Computed values

Calculations on a C atom (in C4H10Ga; bonded to 2 H, C and Ga; one of 2 alike) of the adsorbed product of the step O-H* + GaEt3 → O-GaEt2* + C2H6 on hydroxylated (-111) surface of monoclinic HfO2 with 2.3 terminal and 2.3 bridging OH groups per nm² (surface coverage 0.76 nm⁻²) with HSE06 ΔSCF on r2SCAN+rVV10 geometries (remark: its lab check passed, but had no case like this; the product may have lower forms) yield a core-level C 1s binding energy (from the vacuum level of the adsorbate-free surface, calibrated to one measured line) of 288.80 eV.

Calculations on iron at the indium position in zinc-blende indium phosphide (charge -1, spin 2, about D2d symmetry, nucleus: P with 1 Fe at 2.43 Å and 3 In at 2.54 to 2.55 Å, 2.43 Å from the atom with the most spin, mean of 4 alike) with r2SCAN on HSE06 geometries (remark: the isotropic part lacks core polarization) yield an isotropic ³¹P hyperfine coupling a of 31.3 MHz and an axial ³¹P hyperfine coupling b (A∥ = a + 2b) of 2.24 MHz.

With DFT-r2SCAN, we obtain for Co interstitial in a-MgAl2O4 (charge 0 e, most stable site in each amorphous cell, cell-averaged) (remark: not checked against measurements; a learned potential made the glass) a solution energy (against bulk Co) of 3.09 eV and a solution energy (against a free Co atom) of -1.54 eV.

Calculations on Te-substituted 2H-WS2 (P63/mmc, 2.08% of S replaced, N_Te = 7.7×10²⁰ cm⁻³) (bulk layered structure, periodically repeated neutral impurities, r2SCAN+rVV10 lattice of the pure host, spin-orbit coupling not included) with HSE06 on r2SCAN+rVV10 geometries (remark: not checked against measurements) yield a shift on doping of the lowest level into which the conduction band edge splits of -0.053 eV, a spectral weight of the lowest level into which the conduction band edge splits of 74 %, a shift on doping of the second-lowest level into which the conduction band edge splits of 0.030 eV and a spectral weight of the second-lowest level into which the conduction band edge splits of 24 %.